| Formula | Space group | System | Method | Lowest zone-centre optic mode frequency (negative when imaginary) [cm^-1] |
|---|---|---|---|---|
| chalcopyrite AGS | I4̄2d | starting from the monoclinic Cc structure | GGA-PBEsol | 33.85 |
| Cd₆S₂Se₃Te | P3m1 | - | PET-OMAD-S+D3(BJ) (machine-learned potential) | 19.21 |